{"formula": "Ti5O7", "sg": "C2/m", "case": "(20-3) surface plane", "xc": "DFT-r2SCAN", "surface energy γ [J/m2]": 1.0}
{"formula": "L10 NiPd", "case": "(110) surface plane", "xc": "DFT-r2SCAN", "surface energy γ [J/m2]": 1.9}
{"formula": "ScCo2Tl", "sg": "Pmma", "case": "double counting: fixed, kelvin: 600", "xc": "PBEsol+DMFT at 600 K with a fixed double counting, paramagnetic", "DMFT gap in the paramagnetic phase [eV]": 0.0, "mass enhancement m*/m from DFT+DMFT": 1.90, "Sommerfeld constant per formula unit calculated within DMFT [mJ/(mol K²)]": 31.2, "max. long-lived local moment m_z (DMFT, PM phase) [Bohr magnetons]": 0.70, "largest instantaneous local magnetic moment along one axis from DMFT [Bohr magnetons]": 1.56}
{"formula": "InCrO3", "sg": "R3c", "xc": "DFT-r2SCAN", "magnetization M [μ_B/atom]": 0.0}
{"formula": "KLi2Ca4Fe8As8P4", "sg": "C2/m", "xc": "DFT-r2SCAN", "atomic volume [A^3/atom]": 19}
{"formula": "In2V2Te5", "sg": "P3m1", "xc": "r2SCAN+rVV10", "calculated density [g/cm³]": 6.16, "formation energy ΔE_cp relative to the most competing phases [meV per atom]": 42, "energy of cohesion [eV per atom]": 3.55, "density of states at the Fermi energy [per eV per atom]": 0.13}
{"formula": "δ-WO3", "xc": "GW (G0W0 from HSE06)", "calculated bandgap [eV]": 3.5, "experiment": "band gap = 2.6 eV (δ (triclinic), before transition to ε phase near -40 C)"}
{"formula": "MgZr2SnO6", "sg": "Pc", "xc": "r2SCAN+rVV10", "atomic volume [A^3/atom]": 13}
{"formula": "CuNi4Se5", "sg": "Pmmn", "xc": "r2SCAN+rVV10", "maximum local magnetic moment [Bohr magnetons]": 1.04, "magnetization [T]": 0.00, "Fermi-level spin polarization magnitude [%]": 0.00}
{"formula": "Cs2ZnSn", "sg": "Cmcm", "xc": "DFT-r2SCAN", "magnetization M [μ_B/atom]": 0.0}
{"formula": "Th2Mo2O7", "sg": "Fd-3m", "xc": "r2SCAN+U, by a search for non-collinear orders", "total magnetization from a noncollinear calculation [μB per formula unit]": 0.00}
{"formula": "MoH2F8", "sg": "P21", "xc": "DFT-HSE06", "calculated minimum direct band gap [eV]": 5.43}